| Crystal | Space group | System | Theory | Remark | Result |
|---|---|---|---|---|---|
| diamond cubic Si | Fd-3m | Au on Si's site next to In on Si's site, net spin 1 μB at charge +1 and 2 μB at charge 0 | DD-r2SCAN + one-dimensional multiphonon theory with HSE06 coupling | the spin is unsure; from an extrapolated curve; other routes probably dominate; such values missed their lab check badly, and real capture can be far faster | hole capture cross section by direct multiphonon emission at 300 K for the defect in charge state 0 5.4e-16 cm² |
| 4H-silicon carbide | - | C_i defect, spin state with total moment 0 μB for defect charge +2 and 1 μB for defect charge +1 | HISS + one-dimensional multiphonon theory with HSE06 coupling | from an extrapolated curve; other routes probably dominate; such values missed their lab check badly, and real capture can be far faster | direct MPE electron capture cross section at 300 K (initial charge +2) 2.6e-24 cm² |
| baddeleyite-type HfO<sub>2</sub> | - | Tc substituting for Hf, overall spin moment 1 μB when the defect charge is -4, 0 μB when it is -5 | HISS + one-dimensional multiphonon theory with HSE06 coupling | one charge is never the lowest (negative U); the repulsion is overstated; such values missed their lab check badly, and real capture can be far faster | direct MPE electron capture cross section at 300 K (initial charge -4) 4.1e-22 cm² |
| beta-gallium oxide | - | Li_Ga defect, at the Ga site with 6 O neighbors (average distance 2.00 Å), spin moment 1 μB in the -1 charge state and 0 μB in the -2 charge state, with the -1 charge state in a metastable structure | DD-r2SCAN + one-dimensional multiphonon theory with HSE06 coupling | the carrier changes its orbital on the way; the host also self-traps holes; from an extrapolated curve; other routes probably dominate; near or past the s-wave limit, so it only shows fast capture; such values missed their lab check badly, and real capture can be far faster | hole capture cross section by direct multiphonon emission at 300 K for the defect in charge state -2 1.9e-15 cm² |
| IGZO | P2/m, No. 10 | O_i defect, cation-ordered cell, M = 1 μB at charge +1, M = 0 μB at charge 0 | HSE06 + one-dimensional multiphonon theory | other routes probably dominate; such values missed their lab check badly, and real capture can be far faster | direct MPE electron capture cross section at 300 K (initial charge +1) 4.1e-20 cm²; direct MPE electron capture cross section at 150 K (initial charge +1) 2.8e-20 cm²; direct MPE electron capture cross section at 450 K (initial charge +1) 5.3e-20 cm²; C_n (300 K, direct multiphonon capture, defect charge q = +1 before capture) 9.5e-13 cm³/s; local Arrhenius activation energy of the electron-capture cross-section σ_n at about 300 K, trap charge +1 before capture 0.02 eV |
| low quartz (silica) | - | Mg_Si–Sn_Si complex, spin state with total moment 0 μB for defect charge 0 and 1 μB for defect charge -1 | r2SCAN + one-dimensional multiphonon theory with HSE06 coupling | it has rearranged away from the named sites; a lower electronic state was found; one vibration describes it poorly; such values missed their lab check badly, and real capture can be far faster | direct MPE electron capture cross section at 300 K (initial charge 0) 1.8e-16 cm² |
| β-silicon nitride | P63/m, No. 176 | P_Si defect, spin state with total moment 1 μB for defect charge -2 and 0 μB for defect charge -3 | r2SCAN + one-dimensional multiphonon theory with HSE06 coupling | it has rearranged away from the named sites; one charge is never the lowest (negative U); the repulsion is overstated; such values missed their lab check badly, and real capture can be far faster | direct MPE electron capture cross section at 300 K (initial charge -2) 1.2e-20 cm² |
| wurtzite gallium nitride | - | O_i defect, M_tot = 1 μ_B at q = -1, M_tot = 0 μ_B at q = -2, metastable state at q = -2 | r2SCAN + one-dimensional multiphonon theory with HSE06 coupling | one charge is never the lowest (negative U); depends on where the coupling is taken; such values missed their lab check badly, and real capture can be far faster | direct MPE electron capture cross section at 300 K (initial charge -1) 4.5e-21 cm² |